Simulation summary

Calculations on the (110) surface of alpha-Sn [Fd-3m] (11.6 Å film, hydrogen-capped) with DFT-PBEsol yield a distance between the film's outermost nuclei other than H of 9.118 Å and a shortest distance between two atoms other than H of 2.800 Å.
Calculations on the (001) face of tetragonal CoAl4 [I4/m] (5.7 Å slab) with DFT (LDA) (remark: doubtful: it includes the strain energy of another functional's geometry) yield a surface energy of 1.43 J/m².
Calculations on a two-dimensional structure of HfSnTe2Se2 with DFT-PBEsol (remark: doubtful) yield a work function of 5.46 eV.
Calculations on r-BN [R3m] with rVV10 yield a formation energy of -1.33 eV per atom. In experiments on BN (R3m), the formation enthalpy is -247.6 kJ/mol (r-BN (rhombohedral), 298 K, derived from measured w-BN to r-BN transformation enthalpy, transformation enthalpy calorimetry).